| formula | symmetry | method | formation energy [eV atom⁻¹] |
|---|---|---|---|
| GaAl4BAs6 | Cm | PBEsol | -0.25 |